Cs2LiBiCl6 in Fm-3m | DFT (r2SCAN) | min. optical phonon freq. at Γ (imag. as negative) 36.97 cm-1
TaRhNi<sub>2</sub> in I4/mmm, #139 | MACE-MPA-0 (machine-learned potential) | C<sub>44</sub> 145.8 GPa | VRH Poisson's ratio 0.307 | polycrystalline longitudinal sound velocity 5.624 km s⁻¹ | isotropic aggregate V<sub>S</sub> 2.969 km s⁻¹ | elastic Debye temperature θ<sub>D</sub> 416.1 K